Computed values

We ran SevenNet-l3i5 (machine-learned potential) on ordered Nb₂.₅Ta₀.₅Ir (P-4m2) and found that its shear modulus (VRH average) is 43.67 GPa, its VRH Young's modulus is 123.2 GPa, its C11 is 304.6 GPa, its C12 is 197.0 GPa, its C13 is 195.1 GPa and its C33 is 290.4 GPa.

We ran DD-r²SCANH on Sc2Si2O7 (P21/c) (on the lattice of Y2Si2O7) and found that its theoretical energy band gap is 7.7 eV.

We ran SCAN+rVV10 on Hf₂SnS₆ (P-3m1) (at 1.5 GPa) and found that its theoretical energy band gap is 1.2 eV.

We ran r2SCAN on SrCa₂LaNi (P4/mmm) (-2.25% biaxial strain in the (100) plane) and found that its volume is 35 A^3/atom.

When CsHg2InSe4 (I222) is calculated with r2SCAN, the E_f is -0.7 eV atom⁻¹.

When ordered MgSe₀.₅S₀.₅ (Pmc2₁) is calculated with PBEsol, the volume is 24 A^3/atom.

We ran r2SCAN on VCr₂Co₆Al₃ (Immm) and found that its average DOS within approximately ±0.4 eV of the Fermi level is 0.540 states/eV per atom, its spin polarization near the Fermi level is 81.51 %, its highest Γ-point phonon frequency of the simulation cell is 388.2 cm-1, its max. atomic spin moment ms is 1.969 Bohr magnetons and its mixing energy relative to CrCo₂Al and VCo₂Al in the Fm-3m structure is -16.58 meV atom⁻¹.

When Cr₂Ta₂C₃ (C2/m) (+1% biaxial strain in the (010) plane) is calculated with PBEsol (remark: without LO-TO splitting), the highest optical phonon frequency at Γ is 752 cm-1.

When In₅Ga₂N₃As₄ (R3m) is calculated with PBEsol, the E_f is 0.1 eV atom⁻¹.

We ran PBEsol on RaSrSTe (R3m) and found that its static εr is 13.

We ran SevenNet-0 (machine-learned potential) on Ag₈SeF₆ (R-3) and found that its E_f is -0.8 eV atom⁻¹.

When GeSi₂ (P3m1) (-1.2% uniaxial strain along [0001]) is calculated with Tersoff (force field), the volume is 21 A^3/atom.